First-principles data

r2SCAN+rVV10 gives Al₂Te₅ [C2/c, no. 15] a magnetization M of 0.0 Bohr magnetons per atom.